Relaxed structures from a DFT study of these cases:
- a 2-atom Ti cluster on Mo(110), with half a layer of O in threefold hollows (2×1)
- a single Ti adatom on Mo(110), with half a layer of O in threefold hollows (2×1)
- a 3-atom Ti cluster on Mo(110), with half a layer of O in threefold hollows (2×1)

They can include metastable forms and reference structures, such as a clean host or a free molecule. Learned potentials proposed many of the starting structures, and made any amorphous part.

A slab (Mo64O8Ti), relaxed in r2SCAN+rVV10 with the first 32 atoms held:
73
Lattice="10.8912 0 0 -3.6304 10.2683 0 0 0 26.3" pbc="T T F"
Mo 0.908 1.284 2
Mo 3.63 1.284 2
Mo 6.353 1.284 2
Mo 9.076 1.284 2
Mo 0 3.851 2
Mo 2.723 3.851 2
Mo 5.446 3.851 2
Mo 8.168 3.851 2
Mo -0.908 6.418 2
Mo 1.815 6.418 2
Mo 4.538 6.418 2
Mo 7.261 6.418 2
Mo -1.815 8.985 2
Mo 0.908 8.985 2
Mo 3.63 8.985 2
Mo 6.353 8.985 2
Mo 0 0 4.223
Mo 2.723 0 4.223
Mo 5.446 0 4.223
Mo 8.168 0 4.223
Mo -0.908 2.567 4.223
Mo 1.815 2.567 4.223
Mo 4.538 2.567 4.223
Mo 7.261 2.567 4.223
Mo -1.815 5.134 4.223
Mo 0.908 5.134 4.223
Mo 3.63 5.134 4.223
Mo 6.353 5.134 4.223
Mo -2.723 7.701 4.223
Mo 0 7.701 4.223
Mo 2.723 7.701 4.223
Mo 5.446 7.701 4.223
Mo 3.615 1.281 6.431
Mo 9.046 1.31 6.449
Mo 2.706 3.862 6.421
Mo 8.143 3.858 6.442
Mo 1.81 6.426 6.437
Mo 7.263 6.443 6.405
Mo 0.892 8.992 6.433
Mo 6.344 9.008 6.406
Mo 0.902 1.289 6.483
Mo 6.335 1.296 6.505
Mo 5.424 3.84 6.485
Mo -0.007 3.858 6.485
Mo -0.901 6.415 6.489
Mo 4.538 6.439 6.455
Mo -1.81 8.989 6.478
Mo 3.626 8.99 6.47
Mo 5.343 0.043 8.613
Mo 10.804 0.058 8.628
Mo 9.819 2.665 8.636
Mo 6.428 5.19 8.551
Mo 2.62 7.752 8.624
Mo 8.085 7.816 8.604
Mo 1.827 2.512 8.688
Mo 4.41 2.671 8.693
Mo 0.953 5.093 8.697
Mo 3.58 5.161 8.654
Mo 8.991 5.16 8.675
Mo 0.033 7.644 8.702
Mo 5.474 7.7 8.652
Mo -0.883 10.217 8.695
Mo 4.575 10.215 8.673
Mo 7.186 2.521 8.839
O 6.809 0.776 9.808
O 1.297 0.89 9.814
O 0.404 3.447 9.796
O -0.492 6.029 9.83
O -1.387 8.597 9.821
O 4.056 8.584 9.79
O 5.053 6.094 9.924
O 5.477 2.636 10.424
Ti 5.426 4.382 10.721

A slab (Mo64O8Ti), relaxed in r2SCAN+rVV10 with the first 32 atoms held:
73
Lattice="10.8912 0 0 -3.6304 10.2683 0 0 0 26.3" pbc="T T F"
Mo 0.908 1.284 2
Mo 3.63 1.284 2
Mo 6.353 1.284 2
Mo 9.076 1.284 2
Mo 0 3.851 2
Mo 2.723 3.851 2
Mo 5.446 3.851 2
Mo 8.168 3.851 2
Mo -0.908 6.418 2
Mo 1.815 6.418 2
Mo 4.538 6.418 2
Mo 7.261 6.418 2
Mo -1.815 8.985 2
Mo 0.908 8.985 2
Mo 3.63 8.985 2
Mo 6.353 8.985 2
Mo 0 0 4.223
Mo 2.723 0 4.223
Mo 5.446 0 4.223
Mo 8.168 0 4.223
Mo -0.908 2.567 4.223
Mo 1.815 2.567 4.223
Mo 4.538 2.567 4.223
Mo 7.261 2.567 4.223
Mo -1.815 5.134 4.223
Mo 0.908 5.134 4.223
Mo 3.63 5.134 4.223
Mo 6.353 5.134 4.223
Mo -2.723 7.701 4.223
Mo 0 7.701 4.223
Mo 2.723 7.701 4.223
Mo 5.446 7.701 4.223
Mo 3.611 1.296 6.435
Mo 9.063 1.3 6.43
Mo 2.715 3.849 6.435
Mo 8.15 3.86 6.432
Mo 1.796 6.409 6.418
Mo 7.242 6.432 6.435
Mo 0.884 9.004 6.422
Mo 6.338 9.001 6.429
Mo 0.903 1.286 6.488
Mo 6.347 1.289 6.483
Mo -0.009 3.851 6.483
Mo 5.439 3.861 6.492
Mo -0.91 6.42 6.485
Mo 4.548 6.444 6.476
Mo -1.817 8.987 6.483
Mo 3.643 9.014 6.453
Mo 5.329 0.077 8.63
Mo 10.777 0.078 8.641
Mo 4.432 2.642 8.648
Mo 9.877 2.659 8.631
Mo 3.478 5.196 8.631
Mo 8.967 5.219 8.639
Mo 2.601 7.815 8.575
Mo 8.059 7.795 8.632
Mo 1.834 2.525 8.705
Mo 7.283 2.519 8.697
Mo 0.939 5.097 8.727
Mo 6.38 5.105 8.719
Mo 0.023 7.668 8.702
Mo 5.465 7.67 8.674
Mo -0.892 10.239 8.698
Mo 4.54 10.196 8.694
O 1.297 0.901 9.823
O 6.769 0.894 9.811
O 0.388 3.455 9.832
O 5.866 3.462 9.817
O -0.521 6.035 9.831
O -1.409 8.608 9.82
O 4.061 8.539 10.037
O 5.081 6.008 10.087
Ti 3.528 6.821 10.691

A slab (Mo64O8Ti), relaxed in RPBE with the first 32 atoms held:
73
Lattice="10.8912 0 0 -3.6304 10.2683 0 0 0 26.3" pbc="T T F"
Mo 0.908 1.284 2
Mo 3.63 1.284 2
Mo 6.353 1.284 2
Mo 9.076 1.284 2
Mo 0 3.851 2
Mo 2.723 3.851 2
Mo 5.446 3.851 2
Mo 8.168 3.851 2
Mo -0.908 6.418 2
Mo 1.815 6.418 2
Mo 4.538 6.418 2
Mo 7.261 6.418 2
Mo -1.815 8.985 2
Mo 0.908 8.985 2
Mo 3.63 8.985 2
Mo 6.353 8.985 2
Mo 0 0 4.223
Mo 2.723 0 4.223
Mo 5.446 0 4.223
Mo 8.168 0 4.223
Mo -0.908 2.567 4.223
Mo 1.815 2.567 4.223
Mo 4.538 2.567 4.223
Mo 7.261 2.567 4.223
Mo -1.815 5.134 4.223
Mo 0.908 5.134 4.223
Mo 3.63 5.134 4.223
Mo 6.353 5.134 4.223
Mo -2.723 7.701 4.223
Mo 0 7.701 4.223
Mo 2.723 7.701 4.223
Mo 5.446 7.701 4.223
Mo 0.904 1.285 6.524
Mo 3.617 1.281 6.471
Mo 6.329 1.296 6.536
Mo 9.045 1.304 6.478
Mo 0.001 3.857 6.52
Mo 2.719 3.856 6.467
Mo 5.427 3.856 6.516
Mo 8.149 3.864 6.462
Mo -0.899 6.418 6.529
Mo 1.809 6.429 6.473
Mo 4.538 6.443 6.507
Mo 7.251 6.437 6.461
Mo -1.816 8.983 6.527
Mo 0.892 8.991 6.475
Mo 3.622 8.993 6.528
Mo 6.332 9.007 6.465
Mo 5.343 0.079 8.707
Mo 10.777 0.065 8.701
Mo 9.844 2.67 8.693
Mo 6.408 5.127 8.668
Mo 3.575 5.179 8.717
Mo 8.986 5.198 8.733
Mo 2.619 7.764 8.704
Mo 8.071 7.802 8.697
Mo 1.809 2.508 8.75
Mo 4.378 2.621 8.821
Mo 7.262 2.594 8.8
Mo 0.948 5.1 8.772
Mo 0.028 7.655 8.777
Mo 5.446 7.673 8.755
Mo -0.901 10.208 8.765
Mo 4.545 10.248 8.773
O 1.298 0.882 9.914
O 6.777 0.962 9.919
O 0.407 3.45 9.906
O -0.485 6.027 9.939
O -1.399 8.587 9.936
O 4.042 8.614 9.923
O 5.093 6.033 10.091
O 4.612 2.564 10.826
Ti 5.158 4.248 10.905

A slab (Mo64O8Ti), relaxed in PBEsol with the first 32 atoms held:
73
Lattice="10.8912 0 0 -3.6304 10.2683 0 0 0 26.3" pbc="T T F"
Mo 0.908 1.284 2
Mo 3.63 1.284 2
Mo 6.353 1.284 2
Mo 9.076 1.284 2
Mo 0 3.851 2
Mo 2.723 3.851 2
Mo 5.446 3.851 2
Mo 8.168 3.851 2
Mo -0.908 6.418 2
Mo 1.815 6.418 2
Mo 4.538 6.418 2
Mo 7.261 6.418 2
Mo -1.815 8.985 2
Mo 0.908 8.985 2
Mo 3.63 8.985 2
Mo 6.353 8.985 2
Mo 0 0 4.223
Mo 2.723 0 4.223
Mo 5.446 0 4.223
Mo 8.168 0 4.223
Mo -0.908 2.567 4.223
Mo 1.815 2.567 4.223
Mo 4.538 2.567 4.223
Mo 7.261 2.567 4.223
Mo -1.815 5.134 4.223
Mo 0.908 5.134 4.223
Mo 3.63 5.134 4.223
Mo 6.353 5.134 4.223
Mo -2.723 7.701 4.223
Mo 0 7.701 4.223
Mo 2.723 7.701 4.223
Mo 5.446 7.701 4.223
Mo 3.613 1.28 6.411
Mo 9.043 1.312 6.429
Mo 2.706 3.863 6.404
Mo 8.142 3.857 6.422
Mo 1.809 6.425 6.416
Mo 4.534 6.438 6.432
Mo 7.264 6.447 6.383
Mo 0.889 8.991 6.411
Mo 3.623 8.989 6.448
Mo 6.343 9.009 6.388
Mo 0.899 1.291 6.459
Mo 6.334 1.296 6.481
Mo 5.422 3.838 6.461
Mo -0.008 3.858 6.464
Mo -0.903 6.417 6.466
Mo -1.814 8.991 6.454
Mo 6.426 5.2 8.5
Mo 5.344 0.049 8.567
Mo 10.803 0.071 8.585
Mo 1.821 2.52 8.648
Mo 9.824 2.674 8.601
Mo 3.584 5.161 8.616
Mo 8.995 5.175 8.628
Mo 5.463 7.703 8.606
Mo 2.625 7.757 8.581
Mo 8.092 7.822 8.566
Mo -0.901 10.22 8.647
Mo 4.56 10.222 8.626
Mo 4.412 2.668 8.656
Mo 0.943 5.097 8.652
Mo 0.025 7.651 8.655
Mo 7.176 2.526 8.795
O 4.065 8.588 9.745
O 6.806 0.78 9.765
O 1.305 0.891 9.77
O 0.412 3.45 9.755
O -0.48 6.03 9.783
O -1.378 8.596 9.778
O 5.065 6.089 9.872
O 5.493 2.646 10.36
Ti 5.462 4.39 10.667

A slab (Mo64O8Ti2, net moment 0.3 μB), relaxed in r2SCAN+rVV10 with the first 32 atoms held:
74
Lattice="10.8912 0 0 -3.6304 10.2683 0 0 0 26.3" pbc="T T F"
Mo 0.908 1.284 2
Mo 3.63 1.284 2
Mo 6.353 1.284 2
Mo 9.076 1.284 2
Mo 0 3.851 2
Mo 2.723 3.851 2
Mo 5.446 3.851 2
Mo 8.168 3.851 2
Mo -0.908 6.418 2
Mo 1.815 6.418 2
Mo 4.538 6.418 2
Mo 7.261 6.418 2
Mo -1.815 8.985 2
Mo 0.908 8.985 2
Mo 3.63 8.985 2
Mo 6.353 8.985 2
Mo 0 0 4.223
Mo 2.723 0 4.223
Mo 5.446 0 4.223
Mo 8.168 0 4.223
Mo -0.908 2.567 4.223
Mo 1.815 2.567 4.223
Mo 4.538 2.567 4.223
Mo 7.261 2.567 4.223
Mo -1.815 5.134 4.223
Mo 0.908 5.134 4.223
Mo 3.63 5.134 4.223
Mo 6.353 5.134 4.223
Mo -2.723 7.701 4.223
Mo 0 7.701 4.223
Mo 2.723 7.701 4.223
Mo 5.446 7.701 4.223
Mo 3.622 1.288 6.427
Mo 9.057 1.286 6.435
Mo 2.702 3.869 6.412
Mo 5.435 3.862 6.446
Mo 8.159 3.85 6.407
Mo 1.806 6.428 6.444
Mo 7.237 6.428 6.44
Mo 6.344 9.001 6.448
Mo 0.903 1.293 6.497
Mo 6.345 1.268 6.457
Mo 0.021 3.877 6.473
Mo -0.892 6.443 6.466
Mo 4.526 6.425 6.475
Mo -1.82 8.991 6.492
Mo 0.902 9.005 6.452
Mo 3.619 8.983 6.475
Mo 4.421 2.619 8.526
Mo 5.366 0.149 8.648
Mo 7.17 2.575 8.641
Mo 6.403 5.095 8.623
Mo 8.972 5.24 8.584
Mo 2.614 7.768 8.635
Mo 8.078 7.809 8.639
Mo 10.762 0.108 8.721
Mo 1.857 2.516 8.693
Mo 9.842 2.625 8.668
Mo 0.936 5.087 8.672
Mo 3.614 5.151 8.652
Mo 0.007 7.597 8.712
Mo 5.49 7.684 8.695
Mo -0.863 10.192 8.703
Mo 4.544 10.197 8.67
O 1.38 0.875 9.831
O 5.021 6.017 9.801
O -1.378 8.582 9.841
O 4.021 8.555 9.819
O 6.91 0.936 10.042
O 0.649 3.473 10.046
O -0.465 5.94 10.034
Ti 8.528 1.714 10.808
Ti -0.892 4.163 10.844
O 9.085 3.029 11.951

A slab (Mo64O8Ti2), relaxed in RPBE with the first 32 atoms held:
74
Lattice="10.8912 0 0 -3.6304 10.2683 0 0 0 26.3" pbc="T T F"
Mo 0.908 1.284 2
Mo 3.63 1.284 2
Mo 6.353 1.284 2
Mo 9.076 1.284 2
Mo 0 3.851 2
Mo 2.723 3.851 2
Mo 5.446 3.851 2
Mo 8.168 3.851 2
Mo -0.908 6.418 2
Mo 1.815 6.418 2
Mo 4.538 6.418 2
Mo 7.261 6.418 2
Mo -1.815 8.985 2
Mo 0.908 8.985 2
Mo 3.63 8.985 2
Mo 6.353 8.985 2
Mo 0 0 4.223
Mo 2.723 0 4.223
Mo 5.446 0 4.223
Mo 8.168 0 4.223
Mo -0.908 2.567 4.223
Mo 1.815 2.567 4.223
Mo 4.538 2.567 4.223
Mo 7.261 2.567 4.223
Mo -1.815 5.134 4.223
Mo 0.908 5.134 4.223
Mo 3.63 5.134 4.223
Mo 6.353 5.134 4.223
Mo -2.723 7.701 4.223
Mo 0 7.701 4.223
Mo 2.723 7.701 4.223
Mo 5.446 7.701 4.223
Mo 9.047 1.272 6.449
Mo 8.157 3.862 6.434
Mo 0.903 1.276 6.527
Mo 3.603 1.294 6.48
Mo 6.346 1.272 6.497
Mo 0.028 3.865 6.509
Mo 2.692 3.86 6.463
Mo 5.432 3.867 6.479
Mo -0.897 6.422 6.523
Mo 1.808 6.424 6.489
Mo 4.525 6.423 6.526
Mo 7.246 6.425 6.485
Mo -1.823 8.988 6.535
Mo 0.897 8.997 6.511
Mo 3.621 8.982 6.519
Mo 6.34 8.995 6.493
Mo 4.441 2.611 8.58
Mo 9.849 2.617 8.637
Mo 5.376 0.161 8.724
Mo 7.152 2.579 8.7
Mo 0.955 5.114 8.713
Mo 6.423 5.095 8.679
Mo 3.635 5.169 8.705
Mo 9.009 5.202 8.69
Mo 2.636 7.814 8.713
Mo 8.11 7.808 8.7
Mo 10.784 0.142 8.804
Mo 0.018 7.621 8.78
Mo 5.501 7.692 8.776
Mo -0.872 10.226 8.783
Mo 4.554 10.213 8.75
Mo 1.816 2.582 8.885
O 5.061 5.993 9.908
O -1.34 8.577 9.948
O 4.049 8.563 9.947
O 1.405 0.877 9.993
O 7.05 1.026 10.219
O -0.493 5.794 10.204
O 1.512 3.84 10.508
Ti 8.774 1.716 10.86
Ti -0.294 3.974 10.903
O 9.57 2.89 12.022

A slab (Mo64O8Ti2), relaxed in PBEsol with the first 32 atoms held:
74
Lattice="10.8912 0 0 -3.6304 10.2683 0 0 0 26.3" pbc="T T F"
Mo 0.908 1.284 2
Mo 3.63 1.284 2
Mo 6.353 1.284 2
Mo 9.076 1.284 2
Mo 0 3.851 2
Mo 2.723 3.851 2
Mo 5.446 3.851 2
Mo 8.168 3.851 2
Mo -0.908 6.418 2
Mo 1.815 6.418 2
Mo 4.538 6.418 2
Mo 7.261 6.418 2
Mo -1.815 8.985 2
Mo 0.908 8.985 2
Mo 3.63 8.985 2
Mo 6.353 8.985 2
Mo 0 0 4.223
Mo 2.723 0 4.223
Mo 5.446 0 4.223
Mo 8.168 0 4.223
Mo -0.908 2.567 4.223
Mo 1.815 2.567 4.223
Mo 4.538 2.567 4.223
Mo 7.261 2.567 4.223
Mo -1.815 5.134 4.223
Mo 0.908 5.134 4.223
Mo 3.63 5.134 4.223
Mo 6.353 5.134 4.223
Mo -2.723 7.701 4.223
Mo 0 7.701 4.223
Mo 2.723 7.701 4.223
Mo 5.446 7.701 4.223
Mo 3.623 1.288 6.408
Mo 6.344 1.271 6.432
Mo 9.055 1.284 6.411
Mo 8.162 3.848 6.392
Mo 0.02 3.876 6.449
Mo 2.699 3.871 6.392
Mo 5.434 3.865 6.425
Mo -0.895 6.442 6.438
Mo 1.804 6.429 6.424
Mo 7.239 6.43 6.419
Mo 0.901 9.005 6.434
Mo 6.34 9.001 6.427
Mo 0.903 1.291 6.473
Mo 4.523 6.425 6.454
Mo -1.82 8.991 6.466
Mo 3.617 8.983 6.45
Mo 4.423 2.62 8.491
Mo 8.979 5.247 8.544
Mo 5.379 0.165 8.614
Mo 1.854 2.519 8.648
Mo 7.158 2.572 8.587
Mo 9.852 2.628 8.62
Mo 0.929 5.092 8.629
Mo 6.399 5.103 8.575
Mo 3.617 5.153 8.608
Mo 5.482 7.681 8.648
Mo 2.619 7.78 8.587
Mo 8.083 7.823 8.595
Mo 4.536 10.203 8.626
Mo 10.769 0.111 8.676
Mo -0.009 7.6 8.662
Mo -0.869 10.197 8.657
O 1.384 0.876 9.782
O 5.028 6.013 9.753
O -1.367 8.586 9.796
O 4.04 8.558 9.77
O 6.923 0.947 9.996
O 0.653 3.472 9.987
O -0.455 5.947 9.983
Ti 8.555 1.714 10.726
Ti -0.887 4.163 10.783
O 9.087 3.026 11.877

A slab (Mo64O8Ti3), relaxed in r2SCAN+rVV10 with the first 32 atoms held:
75
Lattice="10.8912 0 0 -3.6304 10.2683 0 0 0 26.3" pbc="T T F"
Mo 0.908 1.284 2
Mo 3.63 1.284 2
Mo 6.353 1.284 2
Mo 9.076 1.284 2
Mo 0 3.851 2
Mo 2.723 3.851 2
Mo 5.446 3.851 2
Mo 8.168 3.851 2
Mo -0.908 6.418 2
Mo 1.815 6.418 2
Mo 4.538 6.418 2
Mo 7.261 6.418 2
Mo -1.815 8.985 2
Mo 0.908 8.985 2
Mo 3.63 8.985 2
Mo 6.353 8.985 2
Mo 0 0 4.223
Mo 2.723 0 4.223
Mo 5.446 0 4.223
Mo 8.168 0 4.223
Mo -0.908 2.567 4.223
Mo 1.815 2.567 4.223
Mo 4.538 2.567 4.223
Mo 7.261 2.567 4.223
Mo -1.815 5.134 4.223
Mo 0.908 5.134 4.223
Mo 3.63 5.134 4.223
Mo 6.353 5.134 4.223
Mo -2.723 7.701 4.223
Mo 0 7.701 4.223
Mo 2.723 7.701 4.223
Mo 5.446 7.701 4.223
Mo 3.615 1.283 6.423
Mo 9.056 1.3 6.429
Mo 2.69 3.833 6.42
Mo 1.787 6.414 6.412
Mo 4.563 6.443 6.418
Mo 7.247 6.435 6.42
Mo 0.895 8.991 6.436
Mo 3.635 9.016 6.42
Mo 0.902 1.277 6.48
Mo 6.344 1.318 6.478
Mo 0.004 3.827 6.469
Mo 5.453 3.869 6.452
Mo 8.144 3.873 6.481
Mo -0.902 6.419 6.507
Mo -1.802 8.98 6.496
Mo 6.366 8.972 6.458
Mo 8.25 0.026 8.538
Mo 5.393 0.078 8.616
Mo 10.816 0.105 8.64
Mo 4.42 2.606 8.598
Mo 3.526 5.249 8.556
Mo 8.92 5.166 8.551
Mo 5.44 7.696 8.636
Mo 2.727 7.771 8.555
Mo 1.861 2.524 8.736
Mo 9.908 2.635 8.661
Mo 0.914 5.111 8.727
Mo 6.25 5.114 8.689
Mo 8.139 7.676 8.676
Mo -0.844 10.207 8.709
Mo 7.238 2.503 8.769
Mo 0.055 7.585 8.75
O 1.356 0.875 9.836
O -1.375 8.575 9.832
O 0.35 3.464 9.859
O 6.906 0.732 10.033
O 5.87 3.47 10.042
O 0.468 6.296 10.403
Ti 4.194 4.216 10.75
Ti 3.334 9.161 10.677
Ti 2.203 6.502 11.059
O 3.13 5.145 11.886
O 2.679 8.047 11.932

A slab (Mo64O8Ti3), relaxed in r2SCAN+rVV10 with the first 32 atoms held:
75
Lattice="10.8912 0 0 -3.6304 10.2683 0 0 0 26.3" pbc="T T F"
Mo 0.908 1.284 2
Mo 3.63 1.284 2
Mo 6.353 1.284 2
Mo 9.076 1.284 2
Mo 0 3.851 2
Mo 2.723 3.851 2
Mo 5.446 3.851 2
Mo 8.168 3.851 2
Mo -0.908 6.418 2
Mo 1.815 6.418 2
Mo 4.538 6.418 2
Mo 7.261 6.418 2
Mo -1.815 8.985 2
Mo 0.908 8.985 2
Mo 3.63 8.985 2
Mo 6.353 8.985 2
Mo 0 0 4.223
Mo 2.723 0 4.223
Mo 5.446 0 4.223
Mo 8.168 0 4.223
Mo -0.908 2.567 4.223
Mo 1.815 2.567 4.223
Mo 4.538 2.567 4.223
Mo 7.261 2.567 4.223
Mo -1.815 5.134 4.223
Mo 0.908 5.134 4.223
Mo 3.63 5.134 4.223
Mo 6.353 5.134 4.223
Mo -2.723 7.701 4.223
Mo 0 7.701 4.223
Mo 2.723 7.701 4.223
Mo 5.446 7.701 4.223
Mo 3.634 1.317 6.411
Mo 9.075 1.283 6.448
Mo 8.166 3.852 6.432
Mo 4.512 6.403 6.436
Mo 7.271 6.391 6.392
Mo -1.8 9.004 6.439
Mo 0.921 8.977 6.441
Mo 6.345 9.002 6.427
Mo 0.911 1.319 6.46
Mo 6.36 1.279 6.485
Mo 5.456 3.843 6.46
Mo -0.025 3.875 6.489
Mo 2.693 3.878 6.452
Mo -0.902 6.437 6.489
Mo 1.773 6.462 6.46
Mo 3.618 8.985 6.49
Mo 2.816 0.031 8.492
Mo 3.494 5.18 8.518
Mo 5.463 7.565 8.521
Mo 4.446 2.647 8.622
Mo 9.896 2.595 8.646
Mo 6.355 5.096 8.641
Mo -2.722 7.72 8.582
Mo 5.406 0.049 8.655
Mo 10.837 0.003 8.731
Mo 1.831 2.523 8.687
Mo 7.287 2.48 8.684
Mo 0.892 5.133 8.691
Mo 8.937 5.13 8.731
Mo 2.725 7.778 8.702
Mo 4.606 10.231 8.728
Mo -0.018 7.747 8.886
O 0.409 3.528 9.809
O 5.81 3.536 9.794
O 6.808 0.886 9.86
O 1.571 0.851 9.982
O 4.329 8.524 10.02
O 8.73 5.027 10.69
Ti 6.221 8.638 10.662
Ti -1.861 9.36 10.745
O -0.542 7.897 10.949
Ti -2.067 6.791 11.007
O 7.725 8.258 11.797

A slab (Mo64O8Ti3), relaxed in RPBE with the first 32 atoms held:
75
Lattice="10.8912 0 0 -3.6304 10.2683 0 0 0 26.3" pbc="T T F"
Mo 0.908 1.284 2
Mo 3.63 1.284 2
Mo 6.353 1.284 2
Mo 9.076 1.284 2
Mo 0 3.851 2
Mo 2.723 3.851 2
Mo 5.446 3.851 2
Mo 8.168 3.851 2
Mo -0.908 6.418 2
Mo 1.815 6.418 2
Mo 4.538 6.418 2
Mo 7.261 6.418 2
Mo -1.815 8.985 2
Mo 0.908 8.985 2
Mo 3.63 8.985 2
Mo 6.353 8.985 2
Mo 0 0 4.223
Mo 2.723 0 4.223
Mo 5.446 0 4.223
Mo 8.168 0 4.223
Mo -0.908 2.567 4.223
Mo 1.815 2.567 4.223
Mo 4.538 2.567 4.223
Mo 7.261 2.567 4.223
Mo -1.815 5.134 4.223
Mo 0.908 5.134 4.223
Mo 3.63 5.134 4.223
Mo 6.353 5.134 4.223
Mo -2.723 7.701 4.223
Mo 0 7.701 4.223
Mo 2.723 7.701 4.223
Mo 5.446 7.701 4.223
Mo 0.904 1.277 6.525
Mo 3.616 1.282 6.467
Mo 6.342 1.316 6.521
Mo 9.054 1.3 6.466
Mo 0.006 3.828 6.513
Mo 2.69 3.837 6.465
Mo 5.451 3.867 6.495
Mo 8.141 3.871 6.52
Mo 1.786 6.415 6.459
Mo 4.557 6.439 6.46
Mo 7.243 6.436 6.457
Mo -1.799 8.977 6.545
Mo 0.896 8.989 6.482
Mo 3.632 9.011 6.46
Mo 6.365 8.972 6.498
Mo -0.901 6.418 6.551
Mo 8.247 0.024 8.61
Mo 3.522 5.241 8.649
Mo 8.914 5.171 8.621
Mo 2.729 7.771 8.645
Mo 5.398 0.071 8.698
Mo 10.82 0.11 8.715
Mo 4.425 2.606 8.674
Mo 9.901 2.644 8.732
Mo 5.437 7.7 8.714
Mo 1.851 2.527 8.819
Mo 0.905 5.116 8.822
Mo 6.244 5.123 8.766
Mo 0.05 7.593 8.839
Mo 8.133 7.684 8.751
Mo -0.849 10.208 8.791
Mo 7.237 2.511 8.852
O 1.36 0.874 9.955
O 0.342 3.454 9.977
O -1.378 8.57 9.953
O 6.93 0.737 10.156
O 5.895 3.475 10.173
O 0.466 6.298 10.53
Ti 3.37 9.158 10.802
Ti 4.197 4.2 10.877
Ti 2.211 6.496 11.202
O 3.142 5.123 12.049
O 2.701 8.059 12.085

A slab (Mo64O8Ti3), relaxed in PBEsol with the first 32 atoms held:
75
Lattice="10.8912 0 0 -3.6304 10.2683 0 0 0 26.3" pbc="T T F"
Mo 0.908 1.284 2
Mo 3.63 1.284 2
Mo 6.353 1.284 2
Mo 9.076 1.284 2
Mo 0 3.851 2
Mo 2.723 3.851 2
Mo 5.446 3.851 2
Mo 8.168 3.851 2
Mo -0.908 6.418 2
Mo 1.815 6.418 2
Mo 4.538 6.418 2
Mo 7.261 6.418 2
Mo -1.815 8.985 2
Mo 0.908 8.985 2
Mo 3.63 8.985 2
Mo 6.353 8.985 2
Mo 0 0 4.223
Mo 2.723 0 4.223
Mo 5.446 0 4.223
Mo 8.168 0 4.223
Mo -0.908 2.567 4.223
Mo 1.815 2.567 4.223
Mo 4.538 2.567 4.223
Mo 7.261 2.567 4.223
Mo -1.815 5.134 4.223
Mo 0.908 5.134 4.223
Mo 3.63 5.134 4.223
Mo 6.353 5.134 4.223
Mo -2.723 7.701 4.223
Mo 0 7.701 4.223
Mo 2.723 7.701 4.223
Mo 5.446 7.701 4.223
Mo 3.614 1.278 6.402
Mo 9.058 1.306 6.406
Mo 0.002 3.829 6.444
Mo 2.688 3.832 6.4
Mo 5.452 3.866 6.428
Mo 1.785 6.414 6.392
Mo 4.565 6.445 6.397
Mo 7.247 6.434 6.399
Mo 0.893 8.989 6.42
Mo 3.634 9.018 6.393
Mo 6.367 8.974 6.437
Mo 0.903 1.279 6.456
Mo 6.342 1.317 6.454
Mo 8.14 3.871 6.46
Mo -0.903 6.416 6.488
Mo -1.803 8.976 6.474
Mo 8.25 0.028 8.493
Mo 3.527 5.246 8.514
Mo 8.917 5.164 8.515
Mo 2.734 7.779 8.507
Mo 5.398 0.078 8.578
Mo 10.827 0.112 8.594
Mo 4.425 2.608 8.552
Mo 9.908 2.648 8.615
Mo 6.242 5.118 8.64
Mo 5.436 7.703 8.591
Mo 8.14 7.689 8.628
Mo 1.85 2.53 8.69
Mo 7.224 2.505 8.724
Mo 0.908 5.108 8.686
Mo 0.05 7.594 8.706
Mo -0.849 10.208 8.665
O 1.369 0.877 9.788
O 0.369 3.454 9.813
O -1.369 8.576 9.784
O 6.923 0.745 9.972
O 5.87 3.466 9.985
O 0.484 6.305 10.337
Ti 3.339 9.165 10.611
Ti 4.2 4.229 10.688
Ti 2.23 6.504 10.987
O 3.155 5.159 11.832
O 2.712 8.043 11.866
